Calculated properties

## thermal ALD Ni on Ni(111), pulse sequence Ni(CO)4 → O2 → NH3, doses: 10 Pa for 2 s then 100 Pa for 10 s then 100 Pa for 10 s, with 5 s purges
a mean-field microkinetic model on optB88-vdW//rev-vdW-DF2 (worse than guessing on published processes) results
remark: this model missed its lab check; the model has no sink for the precursor's carbon, so any that stays limits growth; saturation is unsure, as dense layers rebuild the surface; unlimited, CVD-like growth from an endless supply of gas, with solid C favoured
net number of Ni atoms deposited per unit area per cycle at 300 °C: 160000 atoms/nm²
net number of Ni atoms deposited per unit area per cycle at 400 °C: 160000 atoms/nm²